DFT results

r²SCAN predicts that Ba3ZnP2O (P4/mmm) (P = 4.5 GPa) (remark: doubtful) has an electron effective mass of 0.43 m0.
GGA-PBEsol predicts that GdSb2O4Cl (P4/mmm) has a crystallographic density Dx of 6.727 g/cc, a mean NN distance of 2.321 Å, a cell parameter a of 3.777 Å, a c of 8.654 Å and a mean distance d_avg of the 8 nearest atoms from the Gd site of 2.369 Å.